Calculations on Y_Al⁰ in CaY₂AlO in P4/mmm, No. 123 (30-atom cell, chemical potentials of the pure elements) with optPBE-vdW (remark: doubtful: it includes the strain energy of another functional's geometry) yield a formation energy of 3.35 eV.

Calculations on Sn_S⁰ (next to 1 Sn and 2 Zr) in SnZr₂MoS₈ in C2/m, No. 12 (24-atom cell, chemical potentials of the pure elements) with PBEsol yield a formation energy of 0.51 eV.

With r²SCAN+SOC, we obtain for V_Nb⁰ (next to 8 Nb) in TaNb₈ in I4/mmm, No. 139 (27-atom supercell, Ta-rich conditions) a formation energy of 2.95 eV.

Calculations on V_W⁰ in W₂B in I4/mcm, No. 140 (24-atom supercell, W-rich conditions) with PET-MAD-S 1.6 (machine-learned potential) yield a formation energy of 2.61 eV.

Calculations on Sn_Pb⁰ (site 3 of 6) in Pb₆Sn₂Se₇Te in Pm, No. 6 (32-atom cell, chemical potentials of the pure elements) with GAM (remark: doubtful: it includes the strain energy of another functional's geometry) yield a formation energy of 0.14 eV.

Calculations on a neutral Zr-on-Sn antisite (site 1 of 2) in Zr2TiSn2Se10 in P3m1 (45-atom cell, from the pure elements) with LDA (remark: doubtful: it includes the strain energy of another functional's geometry) yield a formation energy of -2.23 eV.

With PBEsol, we obtain for V_Nb⁰ in Rb₃NbSe₃Te in R3m, No. 160 (32-atom cell, chemical potentials of the pure elements) a formation energy of 3.36 eV.

With PBEsol, we obtain for V_Sr⁰ in SrRu₂IrGa₄ in R3̄m, No. 166 (32-atom cell, chemical potentials of the pure elements) a formation energy of 3.41 eV.

Calculations on a neutral P vacancy (site 2 of 2) in Ta5As2P3 in P-6m2 (30-atom cell, from the pure elements) with PET-MAD-S 1.6 (machine-learned potential) yield a formation energy of 4.60 eV.

Calculations on C_N⁰ (site 2 of 3) in Hf₂Zr₄CN₅ in Pmmm, No. 47 (48-atom cell, chemical potentials of the pure elements) with r²SCAN+SOC yield a formation energy of 1.44 eV.

Calculations on Zr_Zn⁰ in Zr₄ZnGa in P4/mcc, No. 124 (24-atom cell, chemical potentials of the pure elements) with PET-OMat-S (machine-learned potential) yield a formation energy of 1.08 eV.

Calculations on Ni_W⁰ in WMoRuNi in Pmmm, No. 47 (32-atom cell, chemical potentials of the pure elements) with N12 (remark: doubtful: it includes the strain energy of another functional's geometry) yield a formation energy of 0.42 eV.